Calculated properties

Within r2SCAN+U, mullite-type YMn2O5(100) surface (outermost layer O, subsurface O and Y and, on the other side, outermost layer 2 O, subsurface Y) is found to have a mean E_surf of 1.22 J m-2 and a directionally averaged mean tensile surface stress f of -1.3 N/m.

A (100)-oriented surface of La2Pd3ZnSn4 intermetallic in P-4m2 (outermost layer LaPd2Sn2, subsurface LaPdZnSn2) was studied in DFT-r2SCAN, where its work function Φ equals 4.08 eV.

The aluminum-zinc pair (AlGa–ZnGa) in β-Ga2O3 was studied in DFT-r2SCAN, where its complex binding energy for Al_Ga× + Zn_Ga• -> (Al_Ga–Zn_Ga)• (energy released on pairing) equals 0.04 eV, its complex binding energy for Al_Ga× + Zn_Ga× -> (Al_Ga–Zn_Ga)× (energy released on pairing) equals 0.03 eV and its complex binding energy for Al_Ga× + Zn_Ga′ -> (Al_Ga–Zn_Ga)′ (energy released on pairing) equals 0.03 eV.

The (10-11) surface of Sc4PdPt2 in R-3m (ending in Sc over Pt, Sc and Pd) was studied in DFT-r2SCAN, where its work function Φ equals 3.18 eV.